Computed values

[HSE06+SOC] GaAs0.125Sb0.875/In0.0625Ga0.9375Sb on In0.0625Ga0.9375Sb(001): conduction band offset ΔE_c (positive if lower in GaAs₀.₁₂₅Sb₀.₈₇₅) = 0.0949 eV, valence band offset ΔE_v (positive if lower in In₀.₀₆₂₅Ga₀.₉₃₇₅Sb) = 0.00332 eV, calculated E_g(GaAs₀.₁₂₅Sb₀.₈₇₅) = 0.380 eV, calculated E_g(In₀.₀₆₂₅Ga₀.₉₃₇₅Sb) = 0.478 eV
[HSE06+SOC] interface of AlAs₁₋ₓPₓ (x = 0.625) with AlₓGa₁₋ₓAs (x = 0.375) on a (001) AlAs₀.₃₇₅P₀.₆₂₅ substrate: conduction band offset ΔE_c (positive if lower in AlAs₀.₃₇₅P₀.₆₂₅) = 0.441 eV, valence band offset ΔE_v (positive if lower in Al₀.₃₇₅Ga₀.₆₂₅As) = -0.761 eV, calculated E_g(AlAs₀.₃₇₅P₀.₆₂₅) = 2.08 eV, calculated E_g(Al₀.₃₇₅Ga₀.₆₂₅As) = 1.76 eV
[r2SCAN+rVV10] Pd (111)–monolayer TiS₃ interface (remark: the sheet didn't stay whole): ideal work of separation (unrelaxed) = 1.93 J/m², vertical distance between the monolayer and the surface = 2.15 Å, work function Φ of the contact = 5.31 eV, vacuum level (VL) shift due to the added sheet = -0.171 eV
[r2SCAN+rVV10 with HSE06 band edges] cubic Rb₂Se (110)/cubic MgAl₂O₄ (110) heterointerface: valence band offset ΔE_v (positive if lower in MgAl₂O₄) = 1.63 eV, conduction band offset ΔE_c (positive if lower in MgAl₂O₄) = -3.01 eV